First-principles data

compound  space group  system  theory  γ_surf [J/m2]
rhombohedral trimagnesium dinitride(112̄0) surface  R3̄c  8.1 Å slab  HSE06 hybrid DFT  1.65